Calculated properties

DD-r²SCAN gives Be on Ga's site next to Li on Ga's site in beta-Ga2O3 [C2/m] (in its lowest form at each charge) (remark: the supercell may bias an open shell's anisotropy; not checked against measurements) an algebraically smallest eigenvalue of P_ij, the elastic dipole tensor, in the -2 charge state with E_F at the valence-band edge (positive if the crystal expands) of -7.0 eV, an intermediate principal value of the force dipole tensor (elastic dipole, positive for dilation of the crystal) in the -2 charge state, E_F at the valence band top of -2.9 eV and a largest principal value of the elastic dipole tensor in charge state -2 with the Fermi level at the VBM (positive for lattice expansion) of -0.7 eV. TASK on r²SCAN+rVV10 geometries gives a short-circuited Mo(110)/ZrO2(001)/Mo(110) capacitor with a polar Pca2_1 film (8 cation planes thick, bcc Mo strained to fit the film, abrupt single-domain model, polarization counted from cubic fluorite, with 1 O removed for each outermost cation at its top interface, polarized toward the top interface) (remark: the same calculation in HSE06 missed its lab check) an n-type SBH (polarization away from the interface) of 1.55 eV, a Φ_n (P pointing toward the interface) of 0.53 eV, a hole Schottky barrier height with polarization pointing away from the interface of 3.57 eV and a p-type SBH (polarization into the interface) of 4.60 eV. LAK with a full core hole on r²SCAN geometries predicts that an O atom (neighbours Ga at 1.81 Å (which has 4 O), Zn at 1.89 Å (4 O), Zn at 1.98 Å (5 O)) in amorphous mixed oxide of indium, gallium and zinc in the atomic proportions 1:4:1 (no defects, quench #5, broadening = 1 eV, energy calibrated to expt. ZnO peak) (remark: such values missed their lab check; a learned potential made the glass) has an O K-edge XANES onset energy at σ = 0.25 Mb of 532.22 eV, an E_centroid (O K-edge XAS, 528–548 eV) of 538.50 eV and an O K-edge absorption peak energy (single peak) of 535.4 eV. r²SCAN predicts that a Ga atom (bonded to 4 O; to 5 O without the defect; 2.15 Å from the defect) at an O vacancy holding one H (charge +1; as H on metal; the missing O was bonded to 1 In and 2 Ga; nearest metals Ga at 1.6 Å, In at 2.1 Å, Ga at 2.1 Å, In at 3.5 Å and Ga at 3.7 Å) in amorphous In-Ga oxide (In:Ga = 1:1) (remark: such values missed their lab check; a learned potential made the glass) has a nuclear quadrupole coupling constant C_Q of ⁷¹Ga of -10.5 MHz and an EFG asymmetry parameter η of 0.09. HSE06-D3//r²SCAN+rVV10 predicts that CoCp2 adsorbed on bare β-Si3N4(0001) (undissociated, 0.67 molecules/nm²) (remark: not checked against measurements; partly dissociated, with a bond stretched by over 18%; the surface is metastable, as it has a lower form) has an adsorption energy, defined as E(adsorbate/surface) − E(surface) − E(free adsorbate) of -4.19 eV. PBEsol ΔSCF on r²SCAN+rVV10 geometries gives a Ga atom (bonded to 3 C, and to N of the surface) of intact adsorbed GaMe3 on adsorbate-free cubic-phase TaN(100) with structural distortion (areal coverage of 0.65 per square nanometer) (remark: its lab check passed, but had no case like this; the thin slab distorts; the surface is metastable, as it has a lower form; the slab is probably too thin, so it may be 0.4 eV off; its calibration, in a metal, may not carry over) a binding energy of the Ga 2p3/2 photoemission line (zero at the Fermi level, calibrated using one measured line) of 1117.46 eV. HSE06-D3(BJ)//r²SCAN+rVV10 predicts that the reaction In(CH3)2* → InCH3* + CH3* (decomposition of an adsorbed fragment; the group's CH3 moves to a surface In atom that is three or more bonds from its site, and its In atom bonds to a surface N atom that is two bonds from its site) at two bonded surface atoms (In-H and N-In(CH3)2) on otherwise clean InN(10-10) (1.61 nm² cell) (remark: r2SCAN+rVV10 missed its lab check on barriers; the surface rearranged as it relaxed) has an E_a from the start of the path of 0.19 eV and a reverse activation energy of 0.33 eV. rev-vdW-DF2 gives the band of the wag of CH2 bonded to C and two Ru (mixed with the twist of CH2 bonded to C and two Ru; the higher in wavenumber of 2 such; one mode per cell) at the reacting site after the step Et* → CH2=CH2* + H* (earlier: Et is adsorbed alone) on bare ruthenium (0001) substrate (1.0 nm² per periodic cell) (remark: not checked against measurements; the product may have lower forms) an out-of-plane IR intensity per cell of 0.0 km/mol. rev-vdW-DF2 predicts that MoF4 adsorbed on Si-terminated Mo3Si(110) precovered with 17.7 Si per nm² (1.35 nm² cell) (remark: this method missed its lab check on clean surfaces; the surface itself rearranges; the search may have missed a lower arrangement of the layer) has an energy of adsorption (negative = exothermic) of -2.00 eV. rev-vdW-DF2//r²SCAN+rVV10 gives the removal of one surface atom as SiCl4(g) on (0001)-oriented α-quartz SiO2 with 2 Cl in place of each of 4.9 O atoms per nm² of its originally bare, siloxane-bridged surface (1.44 nm² slab cell) (remark: not checked against measurements; a rebuilt layer, which a real surface needn't reach; an upper bound) an E_rem, lowest value among the sites found, any ligands sourced from the surface of 1.23 eV. r²SCAN+rVV10 predicts that the reaction Si-H + HCl → Si-Cl + H2 of one molecule with one Si-H bond in non-crystalline SiCN hydrogenated to 21 at.% H (cell formula Si46N32C26H28) (at one 1.49 Å bond picked for a low transition state and for a low product, with the attacked Si bonded to 1 H, 2 N and 1 C, and the leaving H to 1 Si) (remark: this method missed its lab check on reaction energies; the glass is a bond-switching model; this glass's gap and easiest reactions may be those of defects) has a ΔE_rxn (vs. free molecule + empty glass, by-product removed to the gas phase, negative = favourable) of -1.20 eV. r²SCAN ΔSCF gives a S dopant on a P site neighboring a P antisite on the In site (S_P–P_In) in zinc-blende indium(III) phosphide (charge +1, atom: In with 1 S at 2.52 Å and 3 P at 2.53 to 2.55 Å, 2.5 Å from the defect) (remark: such values missed their lab check, which had only other elements; one k-point can split like atoms by about 0.3 eV) an In 3d XPS chemical shift relative to the defect-free host of 0.33 eV, an initial-state contribution to the In 3d core-level shift relative to the perfect crystal of 0.27 eV and a ΔE_B(In 3d) due to final-state effects (vs. the pristine host) of 0.06 eV. r²SCAN predicts that migration of the C interstitial in nickel monosilicide [Pnma] (remark: not checked against measurements; one hop wasn't confirmed by a DFT saddle, so a barrier may be higher; reaching this path from the most stable site may cost more) has a classical migration barrier in the [100] direction (no zero-point correction) of 1.00 eV and an energy barrier to diffusion along [100] with zero-point correction of 0.97 eV. LAK on r²SCAN geometries gives the 28 In atoms in amorphous mixed oxide of indium, gallium and zinc in the atomic proportions 2:1:2 (quenched sample no. 6, free of defects) (remark: such values missed their lab check, which had only other elements; a learned potential made the glass) an average magnitude of the ¹¹⁵In quadrupole coupling constant C_Q over all In atoms of 187 MHz, a ¹¹⁵In QCC C_Q (mean magnitude over the 4 atoms with an oxygen coordination number of 4) of 234 MHz, a ¹¹⁵In QCC C_Q (mean magnitude over the 13 atoms with an oxygen coordination number of 5) of 197 MHz and a ¹¹⁵In QCC C_Q (mean magnitude over the 11 atoms with an oxygen coordination number of 6) of 158 MHz. GGA-PBEsol predicts that the band of the O-H stretch of hydrogen-bonded OH bonded to two Zr (one mode per cell) at the reacting site after the step O-H* + HfCl4 → O-HfCl3* + HCl on hydroxylated m-ZrO2(001) surface at a bridging OH coverage of 7.5 nm⁻² (1.1 nm² per periodic cell) (remark: not checked against measurements; the product may have lower forms) has an out-of-plane IR intensity per cell of 1.5 km/mol. ωB97M-V/SMD//B3LYP-D4 with no outer waters gives [Ir(H2O)6]³⁺(aq) + C2H7NO(aq) ⇌ [Ir(C2H7NO)(H2O)4]³⁺(aq) + 2 H2O (ligand, in any protonation state: ethanolamine) (remark: this method missed its lab check; the method's mean absolute error on like measurements is 9.3 log units) a log K for binding at 25 °C of 18.4 and a ΔG° of reaction at 25 °C of -105.0 kJ mol⁻¹. optB88-vdW//rev-vdW-DF2 predicts that the reaction Mo(C6H6)2* → Mo(cyclo[CCHCHCHCHCH])(C6H6)* + H* on Si-terminated tetragonal MoSi2(112) precovered with 19.4 Mo per nm² (slab cell with a surface area of 1.65 nm²) (remark: the same calculation in rev-vdW-DF2 missed its lab check on clean surfaces' barriers; the surface itself rearranges; an adsorbed state may be short-lived; the barrier may be far too high, as the path may not begin at the reactant's lowest pose) has a transition-state energy relative to the adsorbed reactant of 1.60 eV. DD-r²SCAN predicts that a N dopant on an O site neighboring a La dopant on a Zr site (N_O–La_Zr) in hafnium zirconate [Pc] (ordered alloy, ground-state structure in each charge state) (remark: the supercell may bias an open shell's anisotropy; not checked against measurements) has an algebraically smallest eigenvalue of P_ij, the elastic dipole tensor, in the +1 charge state with E_F at the valence-band edge (positive if the crystal expands) of 18.2 eV, an intermediate principal value of the force dipole tensor (elastic dipole, positive for dilation of the crystal) in the +1 charge state, E_F at the valence band top of 23.0 eV and a largest principal value of the elastic dipole tensor in charge state +1 with the Fermi level at the VBM (positive for lattice expansion) of 31.4 eV. r²SCAN+rVV10 predicts that Br/Al(100) with 3.1 Br atoms nm⁻² adsorbed on the originally clean surface (1.27 nm² slab cell) (remark: a rebuilt layer, which a real surface needn't reach; from a provisional projection) has an average Br–Al ICOHP of added Br bonded to 2 Al of -3.72 eV and a ⟨ICOBI⟩(Br–Al), added Br, CN_Al = 2 of 0.53. DD-PBE0 on HSE06 geometries predicts that a Zr dopant on a Hf site neighboring a Mg dopant on a Hf site (Zr_Hf–Mg_Hf) in monoclinic hafnium dioxide (charge -1, spin 1/2, about C1 symmetry, nucleus: Hf with 7 O at 2.04 to 2.23 Å, 2.23 Å from the atom with the most spin) (remark: this charge is never the stable one; the isotropic part lacks core polarization) has an A_iso(¹⁷⁷Hf) of -15.7 MHz and a dipolar ¹⁷⁷Hf hyperfine coupling constant T (A∥ = a_iso + 2T) of -0.71 MHz. r²SCAN+rVV10 gives tetragonal SrTiO3(001) with TiO2 termination, initially bare, after uptake of 9.9 HCl/nm² (1.21 nm² slab cell) (remark: a rebuilt layer, which a real surface needn't reach) a ⟨q_Bader⟩ of added Cl with 1 H and 1 Sr neighbours of -0.41 e, a mean r_Cl–Sr for added Cl bound to 1 H and 1 Sr of 3.041 Å and an avg. Cl–H bond length, added Cl coordinated by 1 H and 1 Sr atoms of 1.355 Å. r²SCAN gives Cr migration by the interstitial mechanism in Si2N2O [Cmc21] (path: the lowest for long-range travel along one line, charge +2) (remark: a rival form or path lies close; the supercell may bias an open shell's anisotropy; not checked against measurements) a lowest principal value of the elastic dipole difference, saddle point minus orientation-averaged ground state (positive = expansive) of -2.6 eV, an intermediate principal value of the saddle-point elastic dipole tensor relative to the orientation-averaged ground state (positive = expansive) of 1.1 eV and a maximum eigenvalue of the elastic dipole difference P_saddle − ⟨P_gs⟩, with ⟨ ⟩ the average over orientations (positive = expansive) of 1.6 eV. r²SCAN gives Mn on Pb's site in tetragonal PbTiO3 [P4mm] (remark: this charge state isn't settled) a minimum Mn–O interatomic distance in charge state 0 of 1.89 Å and a Mn displacement from the ideal lattice site, charge state 0 of 1.34 Å. RPBE ΔSCF on r²SCAN+rVV10 geometries predicts that a Mo atom (bonded to 5 Cl, and to 4 Ta of the surface) of intact adsorbed MoCl5 on bare Ta(110) slab (areal coverage of 0.81 per square nanometer) (remark: its lab check passed, but had no case like this; its calibration, in a metal, may not carry over; at best metastable, as a reacted form is lower; less sure for a transition metal in a compound) has a binding energy of the Mo 3d5/2 photoemission line (zero at the Fermi level, calibrated using one measured line) of 227.65 eV. RPBE predicts that Ta diffusion along the coincidence interface of Rh(111) with N-terminated TiN(111) (matched at 16:13 surface cells, rotated by 13.9°, TiN strained by -0.4% and -0.4%) (remark: the same calculation in r2SCAN missed its lab check; an idealized interface) has an Arrhenius activation energy for diffusion along [-101], including any point-defect formation term of 2.49 eV, an Arrhenius activation energy for diffusion along [1-21], including any point-defect formation term of 2.49 eV, an activation energy difference relative to bulk diffusion, along the easiest direction of -0.96 eV and a minimum Q_gb plus segregation energy, relative to lattice diffusion of -1.89 eV. harmonic transition-state theory on rev-vdW-DF2 predicts that the reaction Al(EtCp)(CH3)2* → Al(CH3)2* + (EtCp)* on Al/Ir-terminated IrAl(110) (remark: this method missed its lab check on barriers; an adsorbate's ring lies on the surface, and has nearly left its metal) has a log10 of the forward rate coefficient in s⁻¹ at 200 °C of 7.2, a log10 of the forward rate coefficient in s⁻¹ at 300 °C of 8.3 and a log10 of the forward rate coefficient in s⁻¹ at 400 °C of 9.1. HSE predicts that F on O's site next to F on O's site in rutile TiO2 [P42/mnm] (charge 0, spin 1, about C2 symmetry, nucleus: O with 3 Ti at 1.89 to 2.03 Å, 2.03 Å from the atom with the most spin, mean of 2 alike) has a site-projected net spin of p character (PAW sphere) of -0.008 electrons. harmonic transition-state theory on optB88-vdW//rev-vdW-DF2 predicts that ligand dissociation Rh(CH3C(O)CHC(CH2)O)(C2H4)2* → Rh(C2H4)2* + CH3C(O)CHC(CH2)O* on the (100) facet of Rh (remark: the same calculation in rev-vdW-DF2 missed its lab check on barriers; the barrier may be too low, as DFT didn't follow the whole path; the saddle is mainly another motion than the bond's breaking) has a log10 of the forward rate coefficient in s⁻¹ at 200 °C of 6.7, a log10 of the forward rate coefficient in s⁻¹ at 300 °C of 7.7, a log10 of the forward rate coefficient in s⁻¹ at 400 °C of 8.4 and a log10(k_rev/s⁻¹) at 300 °C, per site at unit coverages of 3.4. binary-encounter-Bethe (BEB) theory on G0W0 levels//ωB97X-D3(BJ) predicts that gaseous AuMe(NH3) (name: ammine(methyl)gold) (remark: not checked against measurements) has a total electron-impact ionization cross section at 70 eV of 15.0 Å², a total electron-impact ionization cross section at 100 eV of 14.5 Å², a total electron-impact ionization cross section at 200 eV of 11.6 Å², a total electron-impact ionization cross section at 500 eV of 6.84 Å² and a total electron-impact ionization cross section at 1000 eV of 4.16 Å². ωB97M-V/SMD//B3LYP-D4 gives the first intermediate in the aqueous oxidation of the Si-Ge bond of Si(OH)3-Ge(SiH3)3 (a cluster model of SiGe) by HO2⁻ (3 further explicit waters, etchant at 1 mol/L, multistep oxidation; at this point: adduct) a WBI of the Si–Ge bond to the leaving group of 0.75, an intrinsic atomic orbital (IAO) charge on the Si center of 1.59 e and an IAO charge on the leaving Ge of -0.37 e. GGA-PBEsol gives Cl solute diffusion along the fcc-Ir Σ7 (321)/[-111] symmetric tilt GB (remark: the same calculation in r2SCAN missed its lab check) an Arrhenius activation energy for diffusion along [-111], including any point-defect formation term of 2.47 eV, an Arrhenius activation energy for diffusion along [1-45], including any point-defect formation term of 2.68 eV, an activation energy difference relative to bulk diffusion, along the easiest direction of -1.00 eV and a minimum Q_gb plus segregation energy, relative to lattice diffusion of -3.20 eV. ωB97X-D3(BJ) predicts that gas-phase Sc(N(CH3)2)3 + N2H4 → Sc(N(CH3)2)2(NH2NH) + HN(CH3)2 has an entropy of reaction at 298 K and 1 bar of 18.1 J/(mol K) and a ZPE contribution to the enthalpy of reaction of 0.9 kJ mol⁻¹.